monoclinic CsK2TlCl4 (P2/m, no. 10), +0.8% biaxial strain in the (001) plane / PBEsol / volume 33 Å³/atom